Relaxed structures from a DFT study of Fe on Ga's site next to interstitial N in GaN (P63mc)

They can include metastable forms and reference structures, such as a clean host or a free molecule. Learned potentials proposed many of the starting structures, and made any amorphous part.

A periodic cell (FeGa149N151, charge +1, net moment 3 μB), relaxed in DD-r2SCAN (18.4% exact exchange):
301
Lattice="15.8551 0 0 -7.9275 13.7309 0 0 0 15.4707" pbc="T T T"
N 0.508 1.537 1.586
N 3.272 1.823 1.935
N 6.372 1.84 1.934
N 9.481 1.843 1.936
N 12.576 1.849 1.942
N 1.573 4.573 1.949
N 4.746 4.577 1.944
N 7.915 4.586 1.941
N 11.073 4.591 1.943
N -1.656 4.661 1.942
N -3.198 7.344 1.936
N -0.002 7.325 1.945
N 3.175 7.326 1.94
N 6.336 7.326 1.942
N 9.499 7.329 1.941
N -4.75 10.038 1.934
N -1.582 10.063 1.942
N 1.589 10.067 1.942
N 4.756 10.065 1.94
N 7.922 10.078 1.944
N -6.285 12.731 1.935
N -3.153 12.805 1.943
N 0.007 12.815 1.942
N 3.168 12.816 1.945
N 6.339 12.828 1.949
N -0.496 2.117 2.025
Ga 4.841 0.903 2.58
Ga 7.929 0.912 2.58
Ga 11.02 0.914 2.584
Ga 3.174 3.654 2.585
Ga 6.339 3.667 2.575
Ga 9.493 3.67 2.577
Ga 12.644 3.684 2.584
Ga 1.597 6.434 2.578
Ga 4.757 6.408 2.577
Ga 7.919 6.412 2.577
Ga 11.081 6.42 2.577
Ga -1.623 6.476 2.584
Ga -3.168 9.154 2.58
Ga 0.005 9.158 2.578
Ga 3.171 9.154 2.578
Ga 6.341 9.153 2.577
Ga 9.507 9.153 2.575
Ga -4.704 11.833 2.58
Ga -1.567 11.889 2.577
Ga 1.584 11.893 2.578
Ga 4.74 11.877 2.578
Ga 7.935 11.901 2.585
Ga 1.91 0.728 2.651
Ga 13.992 0.834 2.671
Ga -0.068 3.942 2.671
N 1.595 0.909 4.514
N 4.762 0.912 4.523
N 7.925 0.913 4.523
N 11.085 0.916 4.528
N 3.165 3.66 4.526
N 6.337 3.661 4.52
N 9.505 3.663 4.522
N 12.675 3.666 4.528
N -1.593 6.418 4.528
N 1.584 6.409 4.522
N 4.753 6.408 4.521
N 7.923 6.41 4.522
N 11.093 6.413 4.522
N -3.171 9.157 4.523
N 0.001 9.154 4.522
N 3.17 9.154 4.521
N 6.34 9.156 4.521
N 9.511 9.158 4.52
N -4.751 11.897 4.523
N -1.581 11.897 4.521
N 1.586 11.899 4.522
N 4.754 11.9 4.522
N 7.926 11.906 4.526
N 14.238 0.91 4.553
N -0.011 3.691 4.553
Ga -0.009 1.835 5.134
Ga 3.19 1.839 5.176
Ga 6.347 1.834 5.163
Ga 9.501 1.835 5.165
Ga 12.65 1.847 5.189
Ga -1.617 4.598 5.189
Ga 1.599 4.591 5.18
Ga 4.759 4.581 5.157
Ga 7.921 4.581 5.157
Ga 11.083 4.586 5.16
Ga -3.181 7.331 5.165
Ga -0.002 7.329 5.162
Ga 3.172 7.327 5.16
Ga 6.339 7.325 5.157
Ga 9.506 7.326 5.157
Ga -4.757 10.063 5.163
Ga -1.584 10.068 5.159
Ga 1.585 10.069 5.159
Ga 4.754 10.066 5.16
Ga 7.925 10.065 5.157
Ga -6.34 12.794 5.176
Ga -3.162 12.81 5.161
Ga 0.002 12.814 5.159
Ga 3.165 12.814 5.162
Ga 6.336 12.797 5.18
N -0.001 1.831 7.078
N 3.171 1.831 7.106
N 6.342 1.832 7.102
N 9.51 1.833 7.105
N 12.677 1.835 7.117
N -1.594 4.581 7.117
N 1.585 4.579 7.111
N 4.755 4.578 7.099
N 7.924 4.579 7.1
N 11.092 4.58 7.102
N -3.175 7.325 7.105
N -0.001 7.323 7.103
N 3.169 7.324 7.101
N 6.339 7.325 7.1
N 9.509 7.325 7.1
N -4.758 10.068 7.102
N -1.586 10.068 7.101
N 1.585 10.069 7.101
N 4.755 10.07 7.101
N 7.926 10.07 7.099
N -6.342 12.815 7.106
N -3.169 12.814 7.1
N 0 12.816 7.101
N 3.17 12.816 7.103
N 6.34 12.814 7.111
Ga 1.582 0.917 7.735
Ga 4.761 0.912 7.736
Ga 7.926 0.914 7.738
Ga 11.09 0.913 7.743
Ga 14.268 0.918 7.735
Ga -0.003 3.661 7.735
Ga 3.174 3.665 7.739
Ga 6.341 3.664 7.736
Ga 9.507 3.665 7.738
Ga 12.672 3.668 7.748
Ga -1.588 6.416 7.743
Ga 1.584 6.414 7.741
Ga 4.755 6.409 7.736
Ga 7.924 6.409 7.735
Ga 11.093 6.411 7.738
Ga -3.171 9.155 7.738
Ga 0 9.155 7.737
Ga 3.17 9.154 7.737
Ga 6.34 9.154 7.736
Ga 9.51 9.154 7.736
Ga -4.751 11.897 7.736
Ga -1.583 11.898 7.736
Ga 1.584 11.899 7.737
Ga 4.751 11.898 7.741
Ga 7.926 11.895 7.739
N 1.584 0.916 9.678
N 4.76 0.913 9.675
N 7.927 0.915 9.679
N 11.095 0.914 9.683
N 14.269 0.917 9.679
N -0.002 3.66 9.679
N 3.172 3.664 9.677
N 6.34 3.663 9.679
N 9.511 3.663 9.68
N 12.679 3.664 9.685
N -1.586 6.411 9.683
N 1.585 6.41 9.681
N 4.755 6.408 9.679
N 7.925 6.409 9.678
N 11.096 6.409 9.68
N -3.171 9.154 9.679
N 0.001 9.154 9.679
N 3.171 9.154 9.68
N 6.341 9.154 9.679
N 9.511 9.154 9.679
N -4.753 11.898 9.675
N -1.584 11.899 9.678
N 1.586 11.899 9.679
N 4.754 11.899 9.681
N 7.926 11.897 9.677
Ga -0.002 1.832 10.313
Ga 3.179 1.833 10.3
Ga 6.344 1.832 10.31
Ga 9.51 1.833 10.313
Ga 12.678 1.833 10.309
Ga -1.59 4.58 10.309
Ga 1.588 4.579 10.307
Ga 4.758 4.579 10.314
Ga 7.925 4.579 10.313
Ga 11.093 4.58 10.317
Ga -3.174 7.324 10.313
Ga 0 7.325 10.315
Ga 3.171 7.324 10.314
Ga 6.341 7.324 10.312
Ga 9.51 7.324 10.313
Ga -4.757 10.067 10.31
Ga -1.584 10.069 10.312
Ga 1.586 10.069 10.313
Ga 4.756 10.068 10.314
Ga 7.926 10.067 10.314
Ga -6.34 12.807 10.3
Ga -3.168 12.813 10.309
Ga 0.001 12.814 10.312
Ga 3.169 12.814 10.315
Ga 6.341 12.812 10.307
N 3.187 1.835 12.24
N -6.338 12.799 12.24
N 0.001 1.83 12.267
N 6.347 1.832 12.253
N 9.512 1.833 12.256
N 12.677 1.834 12.253
N -1.592 4.581 12.253
N 1.591 4.58 12.251
N 4.756 4.578 12.258
N 7.926 4.579 12.257
N 11.095 4.578 12.26
N -3.174 7.323 12.256
N 0.001 7.322 12.259
N 3.171 7.323 12.258
N 6.341 7.324 12.257
N 9.51 7.324 12.257
N -4.756 10.064 12.253
N -1.583 10.068 12.255
N 1.586 10.069 12.257
N 4.756 10.068 12.258
N 7.927 10.069 12.258
N -3.167 12.813 12.252
N 0.002 12.814 12.255
N 3.172 12.815 12.259
N 6.342 12.809 12.251
Ga 1.612 0.9 12.835
Ga 4.767 0.911 12.881
Ga 7.929 0.913 12.885
Ga 11.092 0.915 12.887
Ga 14.251 0.906 12.866
Ga -0.001 3.682 12.866
Ga 3.173 3.661 12.886
Ga 6.342 3.662 12.888
Ga 9.509 3.663 12.889
Ga 12.679 3.664 12.889
Ga -1.588 6.413 12.887
Ga 1.587 6.411 12.89
Ga 4.757 6.408 12.89
Ga 7.925 6.409 12.889
Ga 11.095 6.41 12.889
Ga -3.169 9.153 12.885
Ga 0.001 9.154 12.889
Ga 3.171 9.154 12.889
Ga 6.342 9.153 12.89
Ga 9.513 9.153 12.888
Ga -4.748 11.892 12.881
Ga -1.581 11.897 12.887
Ga 1.586 11.898 12.889
Ga 4.755 11.897 12.89
Ga 7.929 11.898 12.886
N 1.653 0.876 14.767
N 4.778 0.907 14.826
N 7.931 0.911 14.828
N 11.087 0.914 14.832
N 14.235 0.898 14.817
N -0.003 3.7 14.817
N 3.168 3.657 14.839
N 6.34 3.662 14.834
N 9.508 3.664 14.835
N 12.679 3.664 14.84
N -1.591 6.418 14.832
N 1.588 6.41 14.839
N 4.756 6.406 14.836
N 7.924 6.409 14.834
N 11.094 6.411 14.835
N -3.166 9.153 14.828
N 0.003 9.152 14.835
N 3.172 9.153 14.834
N 6.343 9.155 14.836
N 9.511 9.155 14.834
N -4.739 11.885 14.826
N -1.577 11.895 14.833
N 1.588 11.898 14.835
N 4.755 11.896 14.839
N 7.93 11.905 14.839
Fe 0.031 1.813 15.274
Ga 3.201 1.822 15.45
Ga -6.32 12.793 15.45
Ga 6.355 1.831 15.459
Ga 9.505 1.834 15.462
Ga 12.663 1.834 15.462
Ga -1.599 4.593 15.462
Ga 1.587 4.581 15.462
Ga 4.757 4.578 15.468
Ga 7.923 4.581 15.467
Ga 11.088 4.583 15.467
Ga -3.178 7.328 15.462
Ga -0.002 7.325 15.466
Ga 3.174 7.326 15.464
Ga 6.341 7.323 15.467
Ga 9.507 7.325 15.467
Ga -4.751 10.057 15.459
Ga -1.582 10.066 15.465
Ga 1.587 10.068 15.466
Ga 4.756 10.065 15.464
Ga 7.927 10.068 15.468
Ga -3.158 12.808 15.462
Ga 0.005 12.814 15.465
Ga 3.168 12.816 15.466
Ga 6.339 12.811 15.462

A periodic cell (FeGa149N151, net moment 4 μB), relaxed in DD-r2SCAN (18.4% exact exchange):
301
Lattice="15.8551 0 0 -7.9275 13.7309 0 0 0 15.4707" pbc="T T T"
Ga 1.575 4.555 0
Ga 7.924 4.578 0
Ga 11.097 4.577 0.003
Ga 0.002 7.318 0.001
Ga 6.341 7.323 -0.001
Ga 9.511 7.325 0
Ga 1.588 10.068 0
Ga 3.176 12.816 0.001
Ga 6.356 12.835 0
N 0.473 1.556 1.356
N 3.22 1.828 1.928
N 6.352 1.83 1.942
N 9.5 1.836 1.943
N 12.649 1.835 1.949
N -1.607 4.605 1.949
N 4.748 4.579 1.943
N 7.921 4.58 1.944
N 11.092 4.58 1.948
N -3.182 7.331 1.943
N -0.001 7.322 1.948
N 3.172 7.324 1.943
N 6.339 7.325 1.944
N 9.507 7.326 1.944
N -4.751 10.061 1.942
N -1.582 10.065 1.943
N 1.587 10.068 1.945
N 4.756 10.068 1.943
N 7.922 10.075 1.943
N -6.315 12.773 1.928
N -3.159 12.808 1.939
N 0.005 12.814 1.943
N 3.171 12.817 1.948
N 1.569 4.572 1.954
N 6.338 12.832 1.954
N -0.202 1.947 2.412
Fe 1.582 0.917 2.574
Ga 4.769 0.908 2.576
Ga 7.924 0.913 2.578
Ga 11.065 0.917 2.582
Ga 3.166 3.645 2.575
Ga 6.336 3.66 2.573
Ga 9.504 3.665 2.578
Ga 12.673 3.668 2.591
Ga -1.604 6.436 2.582
Ga 1.592 6.417 2.58
Ga 4.756 6.406 2.577
Ga 7.923 6.41 2.577
Ga 11.091 6.413 2.578
Ga -3.172 9.158 2.578
Ga 0.002 9.155 2.579
Ga 3.171 9.154 2.578
Ga 6.343 9.155 2.577
Ga 9.511 9.16 2.573
Ga -4.744 11.892 2.576
Ga -1.58 11.896 2.575
Ga 1.585 11.898 2.579
Ga 4.752 11.889 2.58
Ga 7.939 11.912 2.575
Ga 14.11 0.856 2.715
Ga -0.029 3.829 2.715
N 4.759 0.914 4.523
N 7.924 0.914 4.522
N 11.085 0.918 4.529
N 3.164 3.664 4.525
N 6.339 3.662 4.518
N 9.507 3.663 4.523
N 12.678 3.665 4.538
N -1.595 6.418 4.529
N 1.586 6.414 4.526
N 4.755 6.409 4.522
N 7.924 6.409 4.522
N 11.094 6.412 4.523
N -3.172 9.158 4.522
N 0 9.155 4.524
N 3.169 9.155 4.522
N 6.339 9.154 4.522
N 9.511 9.156 4.518
N -4.755 11.898 4.523
N -1.583 11.898 4.52
N 1.584 11.899 4.524
N 4.751 11.896 4.526
N 7.922 11.905 4.525
N 1.581 0.918 4.567
N 14.217 0.9 4.628
N -0.013 3.714 4.628
Ga -0.008 1.835 5.166
Ga 3.17 1.828 5.157
Ga 6.339 1.832 5.153
Ga 9.5 1.833 5.16
Ga 12.648 1.842 5.206
Ga -1.614 4.602 5.206
Ga 1.6 4.594 5.194
Ga 4.755 4.577 5.151
Ga 7.921 4.579 5.155
Ga 11.087 4.584 5.16
Ga -3.18 7.333 5.16
Ga -0.002 7.326 5.16
Ga 3.172 7.327 5.158
Ga 6.34 7.324 5.156
Ga 9.508 7.327 5.155
Ga -4.759 10.071 5.153
Ga -1.586 10.07 5.156
Ga 1.584 10.07 5.158
Ga 4.753 10.066 5.158
Ga 7.926 10.07 5.151
Ga -6.341 12.818 5.157
Ga -3.17 12.814 5.151
Ga -0.002 12.815 5.156
Ga 3.167 12.816 5.16
Ga 6.334 12.794 5.194
N -0.01 1.836 7.118
N 3.175 1.834 7.105
N 6.344 1.834 7.097
N 9.507 1.833 7.104
N 12.665 1.839 7.137
N -1.603 4.588 7.137
N 1.591 4.586 7.127
N 4.759 4.581 7.095
N 7.924 4.579 7.1
N 11.089 4.582 7.104
N -3.177 7.327 7.104
N -0.002 7.325 7.104
N 3.171 7.326 7.102
N 6.34 7.324 7.101
N 9.509 7.324 7.1
N -4.758 10.066 7.097
N -1.586 10.069 7.101
N 1.585 10.069 7.103
N 4.754 10.067 7.102
N 7.925 10.065 7.095
N -6.343 12.81 7.105
N -3.167 12.813 7.094
N 0 12.816 7.101
N 3.168 12.816 7.104
N 6.337 12.806 7.127
Ga 1.583 0.916 7.723
Ga 4.761 0.913 7.723
Ga 7.924 0.915 7.735
Ga 11.083 0.912 7.746
Ga 14.262 0.916 7.737
Ga -0.004 3.668 7.737
Ga 3.179 3.665 7.732
Ga 6.341 3.663 7.732
Ga 9.506 3.664 7.738
Ga -1.59 6.422 7.746
Ga 1.586 6.418 7.743
Ga 4.756 6.409 7.735
Ga 7.925 6.409 7.735
Ga 11.093 6.412 7.738
Ga -3.173 9.157 7.735
Ga -0.001 9.156 7.737
Ga 3.17 9.154 7.738
Ga 6.341 9.153 7.735
Ga 9.511 9.154 7.732
Ga -4.752 11.897 7.723
Ga -1.585 11.899 7.733
Ga 1.583 11.899 7.737
Ga 4.747 11.894 7.743
Ga 7.928 11.891 7.732
Ga 12.667 3.671 7.753
N 1.591 0.912 9.672
N 4.77 0.909 9.663
N 7.929 0.914 9.679
N 11.089 0.911 9.686
N 14.264 0.913 9.684
N -0.001 3.667 9.684
N 3.179 3.67 9.668
N 6.343 3.662 9.677
N 9.51 3.662 9.682
N 12.674 3.667 9.688
N -1.586 6.418 9.686
N 1.586 6.417 9.683
N 4.756 6.409 9.68
N 7.926 6.408 9.68
N 11.097 6.409 9.682
N -3.169 9.153 9.679
N 0.001 9.155 9.681
N 3.171 9.154 9.682
N 6.34 9.153 9.68
N 9.513 9.153 9.677
N -4.745 11.892 9.663
N -1.581 11.897 9.677
N 1.585 11.898 9.681
N 4.748 11.895 9.683
N 7.924 11.889 9.668
Ga 0.001 1.83 10.294
Ga 3.19 1.836 10.274
Ga 6.345 1.83 10.309
Ga 9.509 1.832 10.318
Ga 12.673 1.834 10.302
Ga -1.594 4.585 10.302
Ga 1.594 4.583 10.296
Ga 4.76 4.579 10.313
Ga 7.925 4.578 10.314
Ga 11.091 4.581 10.321
Ga -3.174 7.326 10.318
Ga 0.001 7.327 10.32
Ga 3.173 7.325 10.317
Ga 6.341 7.323 10.314
Ga 9.511 7.324 10.314
Ga -4.755 10.066 10.309
Ga -1.585 10.069 10.313
Ga 1.586 10.069 10.316
Ga 4.756 10.067 10.317
Ga 7.927 10.064 10.313
Ga -6.337 12.796 10.274
Ga -3.167 12.813 10.305
Ga 0 12.815 10.313
Ga 3.168 12.813 10.32
Ga 6.341 12.805 10.296
N 0.008 1.826 12.25
N 3.211 1.844 12.204
N 12.67 1.838 12.241
N -1.599 4.586 12.241
N 1.6 4.585 12.236
N -6.334 12.774 12.204
N -3.167 12.813 12.249
N 6.342 12.799 12.236
N 6.352 1.831 12.253
N 9.513 1.832 12.261
N 4.76 4.579 12.257
N 7.927 4.578 12.259
N 11.095 4.579 12.264
N -3.172 7.322 12.261
N 0.002 7.321 12.264
N 3.173 7.324 12.262
N 6.342 7.323 12.258
N 9.512 7.322 12.259
N -4.752 10.06 12.253
N -1.583 10.067 12.258
N 1.587 10.068 12.26
N 4.757 10.067 12.262
N 7.928 10.065 12.257
N 0.004 12.814 12.258
N 3.174 12.814 12.264
Ga 1.65 0.878 12.76
Ga 14.242 0.898 12.824
Ga 0.001 3.694 12.824
Ga 4.769 0.913 12.883
Ga 7.93 0.914 12.892
Ga 11.095 0.915 12.894
Ga 3.175 3.657 12.88
Ga 6.343 3.66 12.891
Ga 9.511 3.662 12.895
Ga 12.681 3.663 12.89
Ga -1.587 6.41 12.894
Ga 1.59 6.407 12.896
Ga 4.758 6.407 12.893
Ga 7.927 6.408 12.892
Ga 11.096 6.409 12.895
Ga -3.168 9.152 12.892
Ga 0.002 9.153 12.894
Ga 3.172 9.153 12.895
Ga 6.344 9.152 12.893
Ga 9.515 9.153 12.891
Ga -4.749 11.89 12.883
Ga -1.583 11.898 12.89
Ga 1.587 11.899 12.894
Ga 4.759 11.896 12.896
Ga 7.933 11.899 12.88
N 1.694 0.852 14.656
N 4.776 0.91 14.824
N 7.935 0.913 14.835
N 11.104 0.917 14.839
N 14.251 0.91 14.768
N -0.005 3.68 14.768
N 3.164 3.654 14.828
N 6.341 3.66 14.836
N 9.512 3.663 14.839
N 12.685 3.661 14.839
N -1.584 6.401 14.839
N 1.586 6.396 14.843
N 4.757 6.405 14.837
N 7.927 6.408 14.837
N 11.097 6.407 14.839
N -3.166 9.148 14.835
N 0.004 9.149 14.839
N 3.174 9.152 14.839
N 6.345 9.155 14.837
N 9.513 9.155 14.836
N -4.742 11.886 14.824
N -1.577 11.895 14.833
N 1.592 11.898 14.839
N 4.767 11.906 14.843
N 7.93 11.909 14.828
Ga 0.073 1.789 15.039
Ga 3.175 1.815 15.454
Ga 6.347 1.827 15.469
Ga 9.515 1.831 15.469
Ga 12.694 1.831 15.467
Ga -1.581 4.568 15.467
Ga 4.75 4.571 15.468
Ga -3.171 7.321 15.469
Ga 3.171 7.318 15.469
Ga -4.751 10.066 15.469
Ga -1.582 10.066 15.469
Ga 4.76 10.071 15.469
Ga 7.93 10.078 15.468
Ga -6.326 12.819 15.454
Ga -3.165 12.812 15.463
Ga 0.004 12.814 15.469

A periodic cell (FeGa149N151, charge -1, net moment 3 μB), relaxed in DD-r2SCAN (18.4% exact exchange):
301
Lattice="15.8551 0 0 -7.9275 13.7309 0 0 0 15.4707" pbc="T T T"
Ga 6.349 1.826 -0.001
Ga 9.505 1.826 -0.001
Ga 4.831 4.584 0.009
Ga 7.927 4.581 0.004
Ga 11.022 4.584 0.009
Ga -3.186 7.335 0
Ga -0.001 7.3 0.004
Ga 3.185 7.335 0
Ga 6.348 7.333 0.001
Ga 9.505 7.333 0.001
Ga -4.754 10.063 0.001
Ga 4.753 10.063 0.001
Ga 7.927 10.073 -0.001
Ga -6.332 12.798 0
Ga 6.33 12.798 0
Ga -1.792 4.622 0.067
Ga 1.791 4.622 0.067
N 3.178 1.833 1.945
N 6.345 1.831 1.947
N 9.508 1.832 1.947
N 12.676 1.833 1.945
N -3.176 7.326 1.948
N 3.175 7.326 1.948
N 6.344 7.327 1.948
N 9.509 7.327 1.948
N -4.757 10.066 1.947
N -1.586 10.067 1.945
N 1.585 10.067 1.945
N 4.755 10.066 1.947
N 7.927 10.068 1.946
N -6.339 12.805 1.949
N -3.169 12.812 1.943
N -0.001 12.813 1.945
N 3.168 12.812 1.943
N 6.338 12.805 1.949
N -0.001 1.827 1.974
N -1.609 4.594 1.979
N 1.608 4.594 1.979
N 4.773 4.583 1.957
N 7.927 4.581 1.951
N 11.081 4.583 1.957
N -0.001 7.321 1.95
Ga -0.001 3.637 2.543
Ga 1.568 0.924 2.554
Ga 4.754 0.914 2.572
Ga 7.927 0.913 2.578
Ga 11.099 0.914 2.572
Ga 14.285 0.924 2.553
Ga 3.188 3.652 2.59
Ga 6.348 3.659 2.586
Ga 9.505 3.659 2.586
Ga 12.666 3.652 2.59
Ga -1.59 6.418 2.595
Ga 1.588 6.418 2.595
Ga 4.761 6.411 2.582
Ga 7.927 6.41 2.582
Ga 11.093 6.411 2.582
Ga -3.173 9.156 2.58
Ga -0.001 9.154 2.577
Ga 3.172 9.156 2.58
Ga 6.343 9.157 2.58
Ga 9.511 9.157 2.58
Ga -4.758 11.901 2.577
Ga -1.587 11.899 2.576
Ga 1.586 11.899 2.576
Ga 4.757 11.901 2.577
Ga 7.927 11.904 2.575
N 1.593 0.912 4.519
N 4.761 0.913 4.52
N 7.927 0.913 4.525
N 11.093 0.913 4.52
N 14.261 0.912 4.519
N -0.001 3.672 4.513
N 3.178 3.662 4.531
N 6.345 3.66 4.53
N 9.509 3.66 4.53
N 12.676 3.662 4.531
N -1.588 6.416 4.534
N 1.587 6.416 4.534
N 4.758 6.411 4.527
N 7.927 6.408 4.527
N 11.096 6.411 4.527
N -3.172 9.156 4.525
N -0.001 9.157 4.522
N 3.17 9.156 4.525
N 6.341 9.155 4.525
N 9.512 9.155 4.525
N -4.754 11.898 4.523
N -1.585 11.899 4.523
N 1.584 11.899 4.523
N 4.752 11.898 4.523
N 7.927 11.898 4.522
Ga -0.001 1.832 5.127
Ga 3.171 1.825 5.149
Ga 12.683 1.825 5.149
Ga -1.584 4.576 5.147
Ga 1.582 4.576 5.147
Ga -6.342 12.818 5.147
Ga 6.34 12.818 5.147
Ga 6.341 1.828 5.158
Ga 9.512 1.828 5.158
Ga 4.759 4.578 5.158
Ga 7.927 4.578 5.162
Ga 11.094 4.578 5.158
Ga -3.176 7.327 5.16
Ga -0.001 7.329 5.159
Ga 3.174 7.327 5.16
Ga 6.342 7.326 5.16
Ga 9.511 7.326 5.16
Ga -4.758 10.071 5.157
Ga -1.586 10.07 5.157
Ga 1.585 10.07 5.157
Ga 4.756 10.071 5.157
Ga 7.927 10.073 5.156
Ga -3.171 12.816 5.154
Ga -0.001 12.814 5.156
Ga 3.17 12.816 5.154
N -0.001 1.829 7.083
N 3.175 1.829 7.093
N 6.342 1.83 7.102
N 9.511 1.83 7.102
N 12.678 1.829 7.093
N -1.588 4.579 7.094
N 1.587 4.579 7.094
N 4.761 4.58 7.1
N 7.927 4.578 7.105
N 11.093 4.58 7.1
N -3.176 7.326 7.101
N -0.001 7.329 7.098
N 3.174 7.326 7.101
N 6.342 7.324 7.103
N 9.511 7.324 7.103
N -4.757 10.069 7.102
N -1.586 10.07 7.102
N 1.585 10.07 7.102
N 4.756 10.069 7.102
N 7.927 10.068 7.101
N -6.342 12.811 7.094
N -3.17 12.815 7.1
N -0.001 12.815 7.102
N 3.169 12.815 7.1
N 6.34 12.811 7.094
Ga 1.586 0.914 7.717
Ga 4.755 0.915 7.735
Ga 7.927 0.915 7.737
Ga 11.098 0.915 7.735
Ga 14.267 0.914 7.717
Ga -0.001 3.657 7.72
Ga 3.174 3.659 7.722
Ga 6.342 3.661 7.736
Ga 9.512 3.661 7.736
Ga 12.68 3.659 7.722
Ga -1.587 6.411 7.724
Ga 1.585 6.411 7.724
Ga 4.757 6.408 7.737
Ga 7.927 6.409 7.737
Ga 11.097 6.408 7.737
Ga -3.172 9.155 7.737
Ga -0.001 9.156 7.738
Ga 3.171 9.155 7.737
Ga 6.342 9.155 7.736
Ga 9.512 9.155 7.736
Ga -4.758 11.901 7.733
Ga -1.587 11.901 7.737
Ga 1.585 11.901 7.737
Ga 4.756 11.901 7.733
Ga 7.927 11.901 7.73
N 1.594 0.908 9.657
N 4.757 0.915 9.678
N 7.927 0.914 9.68
N 11.097 0.915 9.678
N 14.26 0.908 9.657
N -0.001 3.656 9.664
N 3.178 3.659 9.661
N 6.343 3.661 9.678
N 9.511 3.661 9.678
N 12.675 3.659 9.661
N -1.586 6.419 9.662
N 1.585 6.419 9.662
N 4.756 6.409 9.679
N 7.927 6.409 9.68
N 11.097 6.409 9.679
N -3.171 9.155 9.681
N -0.001 9.156 9.682
N 3.17 9.155 9.68
N 6.341 9.154 9.679
N 9.512 9.154 9.679
N -4.754 11.898 9.675
N -1.586 11.9 9.681
N 1.585 11.9 9.681
N 4.753 11.898 9.675
N 7.927 11.899 9.672
Ga -0.001 1.806 10.281
Ga 3.168 1.833 10.311
Ga 6.34 1.83 10.315
Ga 9.513 1.83 10.315
Ga 12.686 1.833 10.311
Ga -1.596 4.584 10.278
Ga 1.595 4.584 10.278
Ga 4.755 4.575 10.314
Ga 7.927 4.577 10.313
Ga 11.099 4.575 10.314
Ga -3.171 7.323 10.314
Ga -0.001 7.321 10.312
Ga 3.17 7.323 10.314
Ga 6.341 7.324 10.315
Ga 9.513 7.324 10.315
Ga -4.757 10.07 10.314
Ga -1.586 10.07 10.316
Ga 1.585 10.07 10.316
Ga 4.756 10.07 10.314
Ga 7.927 10.072 10.314
Ga -6.342 12.814 10.311
Ga -3.173 12.816 10.316
Ga -0.001 12.815 10.316
Ga 3.172 12.816 10.316
Ga 6.34 12.814 10.311
N -0.001 1.771 12.207
N -1.6 4.595 12.2
N 1.599 4.595 12.2
N -6.339 12.803 12.246
N 6.337 12.803 12.246
N 3.173 1.838 12.25
N 6.343 1.83 12.257
N 9.511 1.83 12.257
N 12.68 1.838 12.25
N 4.759 4.578 12.253
N 7.927 4.58 12.254
N 11.095 4.578 12.253
N -3.173 7.323 12.258
N -0.001 7.321 12.26
N 3.172 7.323 12.258
N 6.342 7.324 12.258
N 9.511 7.324 12.258
N -4.756 10.065 12.256
N -1.585 10.067 12.26
N 1.584 10.067 12.26
N 4.754 10.065 12.256
N 7.927 10.067 12.256
N -3.171 12.815 12.259
N -0.001 12.814 12.259
N 3.17 12.815 12.259
Ga -0.001 3.609 12.754
Ga 1.595 0.908 12.909
Ga 4.753 0.919 12.897
Ga 7.927 0.915 12.894
Ga 11.101 0.919 12.897
Ga 14.259 0.908 12.909
Ga 3.158 3.665 12.903
Ga 6.342 3.662 12.889
Ga 9.512 3.662 12.889
Ga 12.696 3.665 12.903
Ga -1.587 6.394 12.885
Ga 1.585 6.394 12.885
Ga 4.758 6.404 12.892
Ga 7.927 6.407 12.892
Ga 11.096 6.404 12.892
Ga -0.001 9.148 12.895
Ga -3.172 9.152 12.891
Ga 3.171 9.152 12.891
Ga 6.342 9.155 12.891
Ga 9.512 9.155 12.891
Ga -4.759 11.898 12.895
Ga -1.587 11.9 12.894
Ga 1.586 11.9 12.894
Ga 4.758 11.898 12.895
Ga 7.927 11.904 12.891
N -0.692 3.433 14.641
N 0.69 3.433 14.641
N 1.681 0.834 14.821
N 14.173 0.834 14.821
N 4.783 0.906 14.837
N 7.927 0.905 14.837
N 11.071 0.906 14.837
N 3.312 3.665 14.84
N 6.379 3.655 14.832
N 9.474 3.655 14.832
N 12.541 3.665 14.84
N -1.605 6.413 14.839
N 1.604 6.413 14.839
N 4.771 6.416 14.84
N 7.927 6.411 14.838
N 11.083 6.416 14.84
N -0.001 9.137 14.841
N -3.171 9.153 14.835
N 3.169 9.153 14.835
N 6.342 9.155 14.837
N 9.511 9.155 14.837
N -4.741 11.873 14.836
N -1.582 11.889 14.838
N 1.58 11.889 14.838
N 4.74 11.873 14.836
N 7.927 11.889 14.835
Fe -0.001 1.8 15.337
Ga 3.177 1.826 15.46
Ga 12.677 1.826 15.46
Ga -1.584 10.062 15.469
Ga 1.582 10.062 15.469
Ga -3.171 12.811 15.465
Ga -0.001 12.81 15.469
Ga 3.17 12.811 15.465
